DFT results

Compound	Symmetry	Theory	Result
KCdRuCl6 (potassium cadmium ruthenium chloride)	P312	r2SCAN+rVV10	energy above the ground-state hull 36 meV per atom; crystal binding energy relative to isolated atoms 3.21 eV/atom; density ρ 3.16 g/cm3
K2In2SnSe6 (potassium indium tin selenide)	C2/m	r2SCAN+rVV10	energy above the ground-state hull 26 meV per atom; crystal binding energy relative to isolated atoms 3.34 eV/atom; density ρ 4.74 g/cm3; E_form (SOC) -0.900 eV/atom